DFT results

monoclinic Hf$_3$SiO$_8$ [C2] | HSE06 | magnetization M: 0.0 μ_B/atom
hexagonal ThFe$_4$Co intermetallic [P$\bar{6}$m2] | r2SCAN | magnetization M: 1.8 μ_B/atom
BiCu3S4 [Pmn21] | r2SCAN | magnetization M: 0.0 μ_B/atom
monoclinic Ta$_2$O$_2$(Se$_2$O$_5$)(SeO$_3$)$_2$ [Pc] | r2SCAN+rVV10 | magnetization M: 0.0 μ_B/atom
tetragonal zinc indium sulfide (Zn$_5$In$_2$S$_8$) [I$\bar{4}$m2] | r2SCAN | magnetization M: 0.0 μ_B/atom
rhombohedral Li$_2$SrAl$_2$Sn$_2$ intermetallic [R$\bar{3}$m] | r2SCAN | magnetization M: 0.0 μ_B/atom
LaY3Sc4O12 [Pm] | HSE06 | magnetization M: 0.0 μ_B/atom
Fe7Ni3 [C2/m] | r2SCAN | magnetization M: 2.2 μ_B/atom [experiment: Fe0.7Ni0.3 (alloy): saturation moment per atom = 2.272 μB (2 K, mean moment, mainly bcc with minor fcc before annealing)]
double perovskite Ca$_2$FeIrO$_6$ | r2SCAN | magnetization M: 0.0 μ_B/atom
orthorhombic magnesium bismuth oxide (Mg$_3$Bi$_2$O) [Cmcm] | r2SCAN+rVV10 | magnetization M: 0.0 μ_B/atom
hexagonal holmium cobalt silicide (Ho$_2$Co$_{12}$Si$_7$) [P$\bar{6}$] | r2SCAN (remark: 4f moments left out) | magnetization M: 0.0 μ_B/atom
orthorhombic lanthanum gallium oxide (La$_4$Ga$_6$O$_{15}$) [Ima2] | r2SCANh | magnetization M: 0.0 μ_B/atom